First-principles data

Formula; Space group; Case; Theory; Remark; Result
TaSi2 (tantalum disilicide); No. 180; bound N–vacancy pair, with the vacancy on the Ta site,, N uptake from NH3 with H2 evolution, at a site bordered by 4 Si, counting the cost of creating the vacancy by moving one Ta to its elemental phase; PBEsol on rescaled r²SCAN geometries; not checked against measurements; "solution energy without ZPE correction 5.15 eV; solution energy including r2SCAN zero-point energy 4.73 eV"
Ni2Al3; P-3m1; Bi atom occupying an Al lattice site, the lowest of the inequivalent sites; PBEsol on r²SCAN geometries; not checked against measurements; dissolution energy of Bi with elemental bulk Bi and Al as reference states 1.80 eV
amorphous Zr2Al2O7; -; one triplet O2 molecule, at one cell's lowest site, centred 2.23 Å from the nearest atom of the undisturbed glass, closest contact O to O 2.29 Å; r²SCAN+rVV10; "not checked against measurements; a learned potential made the glass; bonds of the glass change; the search can miss sites where the gas takes an electron or reacts"; "insertion energy (from the gas phase, negative when bound) 0.77 eV; zero-point correction to the dissolution energy 0.05 eV"
ZrC; Fm-3m; interstitial Co; PBEsol on r²SCAN geometries; not checked against measurements; solution energy of Co relative to bulk Co 5.09 eV
TiSi2 (titanium disilicide); No. 70; Be-for-Si substitution (Be_Si); PBEsol on r²SCAN geometries; not checked against measurements; dissolution energy of Be with elemental bulk Be and Si as reference states 1.34 eV
IrO2 (iridium oxide); No. 136; bound C–vacancy pair, with the vacancy on the Ir site,, 3-fold O-coordinated C, relative to the defect-free host, chemical potentials of diamond and pure Ir; DFT-r2SCAN; not checked against measurements; solution energy without ZPE correction 2.45 eV
PtAl2 (platinum dialuminide); No. 225; Cr-for-Al substitution (Cr_Al), chemical-potential range limited by precipitation of the pure elements or by vacancies forming spontaneously, without other compounds as competing phases; PBEsol on r²SCAN geometries; not checked against measurements; "dissolution energy of Cr from bulk Cr (Pt-rich) 0.75 eV; dissolution energy of Cr from bulk Cr (Al-rich) 2.05 eV"
Re interstitial in a-W2C; -; starting positions at the largest voids, after relaxation, mean over sites; DFT-r2SCAN; "not checked against measurements; a learned potential made the glass; an estimate, as the glass settled further at some sites; the glass settled further at some sites"; solution energy referenced to bulk Re 0.65 eV
CoSi2 (cobalt disilicide); No. 225; Re interstitial (Re_i); RPBE on r²SCAN geometries; not checked against measurements; solution energy of Re relative to bulk Re 0.52 eV
MoSi2 (molybdenum disilicide); No. 139; Os-for-Si substitution (Os_Si), chemical-potential range limited by precipitation of the pure elements or by vacancies forming spontaneously, without other compounds as competing phases; PBEsol on r²SCAN geometries; "not checked against measurements; may not be converged with the cell's size"; "dissolution energy of Os from bulk Os (Mo-rich) 3.28 eV; dissolution energy of Os from bulk Os (Si-rich) 4.19 eV"
Ta4N3; I4/mmm; interstitial Rh, vacancy-ordered rock-salt structure; optB86b-vdW on r²SCAN geometries; not checked against measurements; solution energy of Rh relative to bulk Rh 4.41 eV
TaN (tantalum nitride); No. 187; Fe interstitial (Fe_i); PBEsol on r²SCAN geometries; not checked against measurements; solution energy of Fe relative to bulk Fe 6.74 eV
HfB2 (hafnium diboride); No. 191; Rh-for-Hf substitution (Rh_Hf), chemical-potential range limited by precipitation of the pure elements or by vacancies forming spontaneously, without other compounds as competing phases; optB86b-vdW on r²SCAN geometries; "not checked against measurements; may not be converged with the cell's size"; "dissolution energy of Rh from bulk Rh (Hf-rich) 4.74 eV; dissolution energy of Rh from bulk Rh (B-rich) 1.62 eV"
Ta5N6; No. 193; O interstitial (O_i), ground-state configuration, O adjacent to 3 Ta and 4 N, for H2O reacting to give dissolved O and free H2; DFT-r2SCAN; "not checked against measurements; the real crystal is probably full of vacancies, unlike this ideal one"; "solution energy without ZPE correction 3.16 eV; heat of solution with zero-point correction 2.97 eV"
interstitial Ni atom in normal-density a-SiO2 generated by bond switching; -; q = +2 e, Fermi level in mid-gap, arithmetic mean over the global-minimum sites of the cells; HSE06 on r²SCAN geometries; "not checked against measurements; the glass is a bond-switching model"; insertion energy relative to an isolated Ni atom -0.66 eV
Ti2N (dititanium nitride); No. 136; Ga-for-Ti substitution (Ga_Ti), chemical-potential range limited by precipitation of the pure elements or by vacancies forming spontaneously, without other compounds as competing phases; RPBE on r²SCAN geometries; not checked against measurements; "dissolution energy of Ga from bulk Ga (Ti-rich) 3.00 eV; dissolution energy of Ga from bulk Ga (N-rich) 1.22 eV"
Os (osmium); No. 194; Re substitutional (Re_Os); DFT-r2SCAN; not checked against measurements; solution energy of Re relative to bulk Re -0.36 eV
interstitial Ag solute atom in organically modified silicate glass (SiCOH) with two methyl groups to every three Si; -; q = +1 e, Fermi level in mid-gap, arithmetic mean over the global-minimum sites of the cells; HSE06 on r²SCAN geometries; "not checked against measurements; the glass is a bond-switching model"; insertion energy relative to an isolated Ag atom -0.64 eV
OsAl; Pm-3m; W on Al's site; DFT-r2SCAN; not checked against measurements; dissolution energy of W with elemental bulk W and Al as reference states 0.07 eV
Co interstitial in a-ZrSiO4; -; q = +2 e, Fermi level in mid-gap, arithmetic mean over the global-minimum sites of the cells; PBEsol on r²SCAN geometries; "not checked against measurements; a learned potential made the glass"; "solution energy referenced to bulk Co 1.23 eV; insertion energy relative to an isolated Co atom -4.59 eV"
HfC (hafnium carbide); No. 225; Ca-for-Hf substitution (Ca_Hf), chemical-potential range limited by precipitation of the pure elements or by vacancies forming spontaneously, without other compounds as competing phases; DFT-r2SCAN; not checked against measurements; "dissolution energy of Ca from bulk Ca (Hf-rich) 3.75 eV; dissolution energy of Ca from bulk Ca (C-rich) 2.30 eV"
As2Se3 glass; -; one CO2 molecule, most favorable site in one cell, center to nearest glass atom 3.07 Å before insertion, shortest contact after insertion 3.29 Å for O–Se; r²SCAN+rVV10; "not checked against measurements; a learned potential made the glass"; "insertion energy (from the gas phase, negative when bound) -0.41 eV; zero-point correction to the dissolution energy 0.02 eV"
Ni interstitial in a-HfSiO4; -; q = +1 e, Fermi level in mid-gap, arithmetic mean over the global-minimum sites of the cells; DD-PBE0 on r²SCAN geometries; "not checked against measurements; a learned potential made the glass"; insertion energy relative to an isolated Ni atom -3.27 eV
NbB2; P6/mmm; interstitial Cr; PBEsol on r²SCAN geometries; "not checked against measurements; it pushes an atom of B off its site"; solution energy of Cr relative to bulk Cr 7.15 eV